At the rVV10 level, 2H-tungsten telluride (uniaxially strained by -1.6% along [0001]) shows a volume of 26 Å³/atom.
At the r2SCAN meta-GGA level, rhombohedral HfSnO3 [#167] shows a volume of 14 Å³/atom.
According to r²SCAN+D3(BJ), orthorhombic ZnMg2O3 [#71] has a volume of 9 Å³/atom.
At the PET-OMAD-S (machine-learned potential) level, orthorhombic SnIn5 [#65] shows a volume of 26 Å³/atom.
At the DFT-LDA level, tetragonal K2Fr2OBr2 [#139] shows a volume of 33 Å³/atom.
At the r2SCAN meta-GGA level, rhombohedral CuKCl2 [#166] ((0001)-plane biaxial strain: -1%) shows a volume of 35 Å³/atom.
According to r2SCAN meta-GGA, rhombohedral Ag4CaSb2 [#166] has a volume of 22 Å³/atom.
According to r2SCAN meta-GGA, Sr2AlNbO6 [Fm-3m] (-1% biaxial strain in the (110) plane) has a volume of 12 Å³/atom.